First-principles data

According to r²SCAN+rVV10, YBi2SbTe6 in C2/m has a volume per atom of 35 Å3/atom.
According to DFT (r2SCAN), orthorhombic LiBe₂BO₄ in Pmn2₁ has a volume per atom of 7 Å3/atom.